Computed values

According to PET-OMat-S (machine-learned potential), the (11-20) facet of AlIn4N3P2 (#160) (5.5 Å thin film) has a specific surface energy of 0.54 J/m².
At the PBEsol level, the (010) facet of ZnMgS2 (#62) (3.7 Å thin film) (remark: doubtful: the cells may differ in a second way, such as a distortion that only some of them made, so their differences needn't come from the stated change) shows a specific surface energy of 0.46 J/m².
At the r²SCAN level, the (10-10) facet of Bi2Sn3PdSr3 (#189) (14.1 Å thin film) shows a specific surface energy of 0.37 J/m².
According to LDA, the (10-11) facet of AlCu4 (#164) (9.0 Å thin film) (remark: doubtful: it includes the strain energy of another functional's geometry) has a specific surface energy of 1.59 J/m².
According to LDA, the (010) surface of Ca2Ga3Al (Cm) (9.0 Å film) (remark: doubtful: it includes the strain energy of another functional's geometry) has a specific surface energy of 1.09 J/m².
According to r²SCAN, the (100) facet of Hg2Cd3S4Te (#44) (8.5 Å thin film) has a specific surface energy of 0.31 J/m².
According to PET-MAD-S 1.6+D3(BJ) (machine-learned potential), the (11-20) facet of strontium hexafluorotitanate (#166) (10.7 Å thin film) has a specific surface energy of 0.34 J/m².
According to HSE06, the (001) facet of Ga6Mn5 (#71) (11.8 Å thin film) (remark: doubtful: it includes the strain energy of another functional's geometry) has a specific surface energy of 0.68 J/m².
At the r²SCAN level, the (100) facet of TaGeSb (#129) (9.3 Å thin film) shows a specific surface energy of 1.54 J/m².
According to HSE06, the (101) facet of AlZr4As (#124) (8.4 Å thin film) (remark: doubtful: it includes the strain energy of another functional's geometry) has a specific surface energy of 1.88 J/m².
At the r²SCAN level, the (10-10) facet of ZnCuY (#189) (6.1 Å thin film) shows a specific surface energy of 1.53 J/m².
According to r²SCAN, the (11-20) facet of FePtO2 (#166) (8.3 Å thin film) has a specific surface energy of 1.24 J/m².
At the LDA level, the (100) surface of BaZn2Si2 (I4/mmm) (8.9 Å film) (remark: doubtful: it includes the strain energy of another functional's geometry) shows a specific surface energy of 0.98 J/m².
According to HSE06, the (001) facet of SnCaBa (#62) (14.3 Å thin film) has a specific surface energy of 0.57 J/m².
According to HSE06, the (110) facet of La2MgCa (#99) (5.2 Å thin film) (remark: doubtful: it includes the strain energy of another functional's geometry) has a specific surface energy of 0.62 J/m².
According to PET-OMat-S (machine-learned potential), the (111) surface of IrPt3 (Pm-3m) (13.5 Å film) has a specific surface energy of 1.55 J/m².
According to HISS+SOC, the (110) facet of NiAuSb (#216) (6.4 Å thin film) (remark: doubtful: it includes the strain energy of another functional's geometry) has a specific surface energy of 0.98 J/m².
According to HISS, the (010) facet of Bi2Ba5O2 (#12) (11.1 Å thin film) (remark: doubtful: it includes the strain energy of another functional's geometry) has a specific surface energy of 0.45 J/m².
At the vdW-DF2 level, the (010) facet of Ga3NiMg2 (#63) (4.2 Å thin film) (remark: doubtful: it includes the strain energy of another functional's geometry) shows a specific surface energy of 0.69 J/m².
According to r²SCAN, the (010) facet of Al4CuRu4Nb (#38) (4.2 Å thin film) has a specific surface energy of 2.30 J/m².
At the PBEsol level, the (100) facet of tetragonal hafnium oxide (5.3 Å thin film) (remark: doubtful: the cell's symmetry or starting geometry may have kept it from a lower structure) shows a specific surface energy of 1.90 J/m².
At the PET-MAD-S 1.6 (machine-learned potential) level, the (110) surface of AgAl3 (P4/nmm) (6.1 Å film) shows a specific surface energy of 1.10 J/m².
According to BEEF-vdW, the (100) surface of LaZnPO (P4/nmm) (12.0 Å film) (remark: doubtful: it includes the strain energy of another functional's geometry) has a specific surface energy of 0.91 J/m².
At the r²SCAN level, the (110) facet of InY3Mg2 (#123) (5.3 Å thin film) shows a specific surface energy of 1.06 J/m².
According to HSE06, the (110) facet of chalcopyrite BeGeN2 (4.4 Å thin film) has a specific surface energy of 2.39 J/m².
At the optPBE-vdW level, the (100) facet of HgCd4O5 (#12) (14.4 Å thin film) (remark: doubtful: it includes the strain energy of another functional's geometry) shows a specific surface energy of 1.53 J/m².
At the r²SCAN level, the (11-20) facet of WTaN (#156) (6.1 Å thin film) shows a specific surface energy of 2.16 J/m².
At the r2SCAN+rVV10 level, the (110) facet of ZnCoY2 (#225) (9.6 Å thin film) (remark: doubtful: it includes the strain energy of another functional's geometry) shows a specific surface energy of 1.35 J/m².
At the TM level, the (11-20) facet of AlPtCaSr (#160) (6.5 Å thin film) (remark: doubtful: it includes the strain energy of another functional's geometry) shows a specific surface energy of 0.89 J/m².
According to PBEsol+D3(BJ)-ATM+SOC, the (100) facet of MoUC2 (#62) (11.2 Å thin film) (remark: doubtful: it includes the strain energy of another functional's geometry) has a specific surface energy of 4.25 J/m².
According to PET-MAD-S 1.6 (machine-learned potential), the (001) facet of PdIr8 (#139) (5.7 Å thin film) has a specific surface energy of 2.85 J/m².
According to r²SCAN, the (11-20) surface of KAuCl2 (P63/mmc) (12.4 Å film) has a specific surface energy of 0.12 J/m².